At the GGA-PBEsol level, Sr2GeN2F2 (space group P-3m1, trigonal) shows a lowest optical phonon at the zone centre (negative if imaginary) of 67.44 cm⁻¹, a mean electronic relative permittivity of 3.333 and a long-wavelength refractive index (mean over directions) of 1.826.

According to PET-MAD-S 1.6 (machine-learned potential), Cu2ScAlS3Se (space group P1) (remark: without LO-TO splitting) has a highest zone-center phonon frequency of 427 cm⁻¹.

According to BEEF-vdW, Zr2VMo (space group Fm-3m) (remark: not the ground state) has a net magnetic moment of 0.8 μB per atom.

According to rVV10, ZnFr4Sb2 (space group R-3m, rhombohedral) has a volume of 54 Å³ per atom.